Calculated properties

Formula & Symmetry & System & Theory & Result \\
\hline
GaAl2P3 & P3m1 & (11-20) surface, 3.9 Å film & revPBE & E_vac − E_VBM 5.70 eV \\
kyanite (Al2SiO5) & - & neutral O-site vacancy (site 3 of 10), 32-atom cell & PBEsol & largest atomic shift in the host crystal 0.215 Å \\
MgZn2Te3 & P3m1, No. 156 & Ag on the Mg site, 1 in 4 & r2SCAN & a 4.361 Å; length of lattice vector c 10.92 Å; ⟨d_NN⟩ (dopant site, 4-fold coordination) 2.755 Å; relative change in mean atomic volume -0.731 % \\
HfTaSe4 & C2/m, No. 12 & - & LDA & cell volume per atom 22.0 Å³/atom \\